DFT results

Cu4Au5Mg (110) [No. 123] (slab thickness = 9.0 Å) was studied in DFT (PBEsol), where its computed VBM–CBM gap equals 0.00 eV.

Within PET-OMat-S (machine-learned potential), Ni_{Co} in CoMn3Si4 [No. 146] (1 of 4 replaced) is found to have an energy of substitution of 0.17 eV.

Within HISS, PtCaGe (001) [No. 14] (slab thickness = 13.9 Å) is found to have a DOS within ~0.2 eV of EF of 0.385 states/eV per atom.

Zn substituting for B (4-fold site) in KB3H8 [P21/m] (16.7% Zn) was studied in evGW0@r²SCAN, where its computed largest energy gap near the Fermi level equals 3.879 eV and its computed gap between the highest occupied and lowest unoccupied levels equals 3.062 eV.